Si(111)-(2×2) with adatoms and rest atoms and 2.0 HBr nm⁻² adsorbed on the initially clean surface, periodic surface cell, 1.53 nm² in area by rev-vdW-DF2//r2SCAN+rVV10 (remark: a rebuilt layer, which a real surface needn't reach; r2SCAN+rVV10 missed its lab check on level shifts) → E_vac(modified) − E_vac(unmodified), each relative to the potential deep in the slab 0.26 eV